DFT results

Sc3InN2 [P63/mmc] by hybrid DFT (HSE06) => calculated band gap 0.00 eV